PBEsol gives the (10$\bar{1}$1) hR3-calcium disilicide surface (16.1 Å thick layer) a mean distance to the nearest neighbour of 2.585 Å, a distance between the film's outermost nuclei of 13.77 Å and a shortest distance between two atoms of 2.352 Å.